scalar-relativistic ωB97M-V gives an isolated pair of neutral Zn and Bi atoms (lowest electronic state found, head-on collision, by centre-of-mass energy) (remark: not checked against measurements) a r<sub>min</sub>(E = 300 eV) of 0.925 Å, a r<sub>min</sub>(E = 1000 eV) of 0.683 Å and a r<sub>min</sub>(E = 3000 eV) of 0.502 Å.
scalar-relativistic r2SCAN predicts that the isolated neutral Ga–Au diatomic system (lowest-energy state found, zero impact parameter, as a function of c.m. collision energy) (remark: not checked against measurements) has a r<sub>min</sub>(E = 1 eV) of 1.802 Å, a r<sub>min</sub>(E = 3 eV) of 1.732 Å, a r<sub>min</sub>(E = 10 eV) of 1.587 Å, a r<sub>min</sub>(E = 30 eV) of 1.393 Å, a r<sub>min</sub>(E = 100 eV) of 1.145 Å and a r<sub>min</sub>(E = 300 eV) of 0.907 Å.
scalar-relativistic CCSD(T) predicts that the isolated neutral N–Au diatomic system (lowest-energy state found, zero impact parameter, as a function of c.m. collision energy) (remark: not checked against measurements) has a r<sub>min</sub>(E = 1 eV) of 1.517 Å, a r<sub>min</sub>(E = 3 eV) of 1.438 Å, a r<sub>min</sub>(E = 10 eV) of 1.290 Å, a r<sub>min</sub>(E = 30 eV) of 1.108 Å, a r<sub>min</sub>(E = 100 eV) of 0.880 Å and a r<sub>min</sub>(E = 300 eV) of 0.678 Å.
scalar-relativistic ωB97M-V gives the isolated neutral Be–Sn diatomic system (lowest-energy state found, zero impact parameter, as a function of c.m. collision energy) (remark: not checked against measurements) a r<sub>min</sub>(E = 1 eV) of 1.807 Å, a r<sub>min</sub>(E = 3 eV) of 1.656 Å, a r<sub>min</sub>(E = 10 eV) of 1.396 Å, a r<sub>min</sub>(E = 30 eV) of 1.094 Å, a r<sub>min</sub>(E = 100 eV) of 0.805 Å and a r<sub>min</sub>(E = 300 eV) of 0.583 Å.